Computed values

(100) InGa₃Al₂P₆ surface (C2), 11.7 Å film / DFT-PBEsol / surface energy 0.93 J/m²
YTl2BiS4 (P2/m), neutral S-on-Bi antisite, 32-atom cell, from the pure elements / r²SCAN+rVV10 / E_f 2.83 eV